Simulation summary

crystal	symmetry	system	functional	γ_surf [J/m²]
GeAsSe	Pnna	(001) surface, ending in 2 Se over 2 As	r2SCAN+rVV10	0.16
(0 0 1) RbCON4H surface	P-1	top layer 2 N, then RbN	r2SCAN meta-GGA	0.09
(0 1 1) Gd3NbO7 surface	Cmcm	top layer O, then 2 O	r2SCAN meta-GGA	0.84
(1 0 2) ordered Mg0.25Hg0.25Zn0.5S surface	I-42m	top layer MgHgZn2S4, then MgHgZn2S4	r2SCAN meta-GGA	0.48
La3In5	Cmcm	(110) surface, ending in In over In and 2 La	r2SCAN meta-GGA	0.88
(10-11) LaGaTeO6 surface	P-31c	top layer half a plane of La, then O	r2SCAN meta-GGA	1.27
(0 0 1) YAgBi2 surface	P4/nmm	top layer half a plane of Bi, then Y	r2SCAN+rVV10	0.76
Sr2YbReO6	Fm-3m	(110) surface, ending in 2 O over Sr2YbReO2	r2SCAN meta-GGA	1.17
SrZnAsF	P4/nmm	(100) surface, ending in SrZnAsF over SrZnAsF	r2SCAN meta-GGA	0.76
(1 0 1) stannite Cu2ZnSiTe4 surface	I-42m	top layer half a plane of Zn, then Te	r2SCAN+rVV10	0.59
(0 0 1) GeV4Se8 surface	I-4m2	top layer 4 Se, then 2 V	r2SCAN meta-GGA	0.24
V3Se4	C2/m	(20-1) surface, ending in Se over VSe	r2SCAN meta-GGA	0.36
(10-10) LaZnGa surface	P63/mmc	top layer half a plane of La, then ZnGa	r2SCAN meta-GGA	1.27
(1 0 1) HfMoSi surface	Pnma	top layer HfSi, then Hf	r2SCAN meta-GGA	2.51
Ni2CuSn	Fm-3m	(110) surface, ending in Ni2CuSn over Ni2CuSn	r2SCAN meta-GGA	1.38
(1 0 0) BaAu2Al surface	Pnma	top layer Al, then Ba	r2SCAN meta-GGA	0.96
La2Zr2O5Se2	I4/mmm	(001) surface, ending in Se over La	r2SCAN meta-GGA	0.26
(1 0 0) C15 ZrFe2 surface	-	top layer half a plane of Zr, then 2 Fe	r2SCAN meta-GGA	2.50
gadolinium cuprate (Gd2CuO4)	Cmce	(1 1 1) facet, top layer half a plane of O, then 2 Gd	r2SCAN meta-GGA	1.19
AgCoF5	C2/c	(001) surface, ending in half a plane of F over F and F	r2SCAN+U	0.44
(10-10) hexagonal Laves phase ZrOs2 surface	-	top layer Zr2Os, then 2 Os	r2SCAN meta-GGA	2.93
(1 0 0) ordered Ta0.5Nb0.5SiAs surface	P4mm	top layer half a plane of TaSiAs, then NbSiAs	r2SCAN meta-GGA	2.07
C16H8In2O10	I4122	(100) surface, ending in H (out of In2H) over half a plane of H2O4, 2 O, 2 In (out of In2H) and 2 C	r2SCAN+rVV10	0.26
(0 1 0) ordered MgTe0.75S0.25 surface	Pmn21	top layer Mg2Te2, then MgS	r2SCAN+rVV10	0.47